Calculated properties

Calculations on the (100) surface of AgGaO2 (space group Pna21) (10.9 Å film) with r²SCAN yield a specific surface energy of 0.99 J/m^2.
Calculations on hexagonal AlPtTi (space group P6_3/mmc, hexagonal) with PBEsol yield a density of states N(E) averaged over approximately E_F ± 0.4 eV of 0.730 states/eV per atom.
Calculations on tetragonal BaPd2Sb2 (space group P4/nmm, tetragonal) with r²SCAN yield a lattice constant a of 4.772 Å and a lattice parameter c of 10.78 Å.
With HSE06, we obtain for a (100)-oriented tetragonal Ir4Pt5 surface (space group I4/mmm, tetragonal) (16.5 Å film) (remark: doubtful: it includes the strain energy of another functional's geometry) a specific surface energy of 2.25 J/m^2.